Computed values

Q: What does DFT-PBEsol give for tetragonal CsBe₄P₃ (P4/mmm, #123) (-1% strain applied along the [100] axis)?
A: The computed minimum vertical band gap is 0.674 eV.